rev-vdW-DF2 gives the band of the rock of CH3 bonded to Si (the 2nd highest in wavenumber of 3 such; one mode per cell) at the reacting site after the step O-H* + O-SiMe2(NMe2)* → (O)2SiMe2* + HNMe2 (earlier: SiMe2(NMe2)2 binds at O-H and loses NMe2 as HNMe2) on a-SiO2 with 4.1 surface OH sites per nm² (in-plane cell area of 1.5 nm²) (remark: such values missed their lab check in r2SCAN+rVV10; one small patch, and a learned potential made the glass; the product may have lower forms) a wave number (harmonic) of 730 cm⁻¹.